DFT results

Q: What does optPBE-vdW give for Bi substituting for Se in Hg2Zn2S3Se (Cm) (1 in 4) (remark: doubtful: it includes the strain energy of another functional's geometry)?
A: The ΔE_sub is 2.20 eV.

Q: What does MACE-MPA-0 (machine-learned potential) give for substitutional Ag on the Pt site (Ag_Pt) in PtPd3Al3Si (R3, no. 146) (1 in 4)?
A: The ΔE_sub is 2.23 eV.

Task: estimate the DFT-HSE06 result for substitutional Lu on the Cd site (Lu_Cd) in greenockite (CdS) (1 in 18) (remark: doubtful).
Answer: ΔE_sub -1.66 eV

Q: What does optB88-vdW give for Na substituting for Nb (site 2 of 2) in monoclinic NbTe2 (C2/m) (1 in 9) (remark: doubtful: it includes the strain energy of another functional's geometry)?
A: The ΔE_sub is 1.26 eV.

Q: What does PET-OMAD-S (machine-learned potential) give for Cd substituting for Li in Li2SrSnSe4 (I-42m) (1 in 8)?
A: The ΔE_sub is 1.49 eV.

Q: What does DFT-PBEsol give for substitutional vanadium on the Si site in thortveitite (Sc2Si2O7) (C2/m, no. 12) (1 in 8)?
A: The ΔE_sub is 2.05 eV.

Q: What does DFT-r2SCAN give for substitutional Pt on the Ru site (Pt_Ru) in TaRuCu (I4mm, no. 107) (1 in 9)?
A: The ΔE_sub is -0.34 eV.

Q: What does DFT (LDA) give for substitutional Zr on the Bi site (Zr_Bi) in pyroxene-type BiGaO3 (1 in 8) (remark: doubtful: it includes the strain energy of another functional's geometry)?
A: The ΔE_sub is -4.81 eV.

Task: estimate the DFT-r2SCAN result for S substituting for As (site 1 of 3) in SrPt4As6 (C2/c) (1 in 24).
Answer: ΔE_sub 0.57 eV

Q: What does DFT-r2SCAN give for substitutional Ni on the Cu site (Ni_Cu) in Pd5AuCu2 (I4/mmm, no. 139) (1 in 8)?
A: The ΔE_sub is 0.40 eV.

Q: What does DFT-HSE06 give for substitutional S on the Cl site (S_Cl) (1-fold site) in Rb2PdHg2Cl8 (C2/m, no. 12) (1 in 16)?
A: The ΔE_sub is 1.97 eV.

Q: What does DFT-r2SCAN give for substitutional P on the N site (P_N) (next to 4 Ti and 2 W) in Ti2W2N3 (I4/mmm, no. 139) (1 in 15)?
A: The ΔE_sub is 4.34 eV.

Task: estimate the DFT-PBEsol result for substitutional Mo on the Ta site (Mo_Ta) in Ca2Ta2O7 (C2/m, no. 12) (1 in 6).
Answer: ΔE_sub 3.50 eV

Q: What does DFT (LDA) give for Ti substituting for Mo in MgMo2Si2 (P4/mbm) (1 in 12) (remark: doubtful: it includes the strain energy of another functional's geometry)?
A: The ΔE_sub is -0.61 eV.

Task: estimate the DFT-HSE06 result for substitutional Ag on the In site (Ag_In) in Sr2AuIn6 (P-3m1, no. 164) (1 in 36) (remark: doubtful: the k-mesh, or the interpolation on it, may be too coarse).
Answer: ΔE_sub 0.33 eV

Task: estimate the DFT (LDA) result for substitutional Ru on the Ti site (Ru_Ti) in β-Al2TiO5 (Cmcm, no. 63) (1 in 6) (remark: doubtful: it includes the strain energy of another functional's geometry).
Answer: ΔE_sub 7.80 eV

Q: What does DFT-PBEsol give for substitutional Tl on the Al site (Tl_Al) (5-fold site) in CaZn2Al2 (Cmme, no. 67) (1 in 12)?
A: The ΔE_sub is 0.31 eV.

Task: estimate the PET-OMAD-S (machine-learned potential) result for Ge substituting for Si in La2InSi2 (P4/mbm) (1 in 12).
Answer: ΔE_sub -0.26 eV

Q: What does r2SCAN+D3(BJ) give for substitutional O on the C site (O_C) (next to 5 Nb and 1 Ti) in TiNb2WC2 (Pm, no. 6) (1 in 8) (remark: doubtful: it includes the strain energy of another functional's geometry)?
A: The ΔE_sub is -2.79 eV.

Task: estimate the DFT-PBEsol result for substitutional Zr on the Hf site (Zr_Hf) in Hf2TiNi (P4/mmm, no. 123) (1 in 16) (remark: doubtful: the cells may differ in a second way, such as a distortion that only some of them made, so their differences needn't come from the stated change).
Answer: ΔE_sub 0.03 eV

Task: estimate the DFT (LDA) result for substitutional Si on the Ga site (Si_Ga) in Ni3Zn3Ga (R-3m, no. 166) (1 in 4) (remark: doubtful: it includes the strain energy of another functional's geometry).
Answer: ΔE_sub -0.09 eV

Task: estimate the MACE-MPA-0 (machine-learned potential) result for substitutional N on the O site (N_O) (site 2 of 2) in LaScBi2O6 (R3, no. 146) (1 in 24).
Answer: ΔE_sub 4.43 eV

Q: What does DFT-PBEsol give for substitutional Pt on the Rh site (Pt_Rh) (site 1 of 3) in La2Rh5B4 (Fmmm, no. 69) (1 in 15)?
A: The ΔE_sub is 0.16 eV.

Task: estimate the r2SCAN+rVV10 result for substitutional Mn on the Ni site (Mn_Ni) (site 1 of 2) in RhNi3Al4 (P4/mmm, no. 123) (1 in 12).
Answer: ΔE_sub 1.13 eV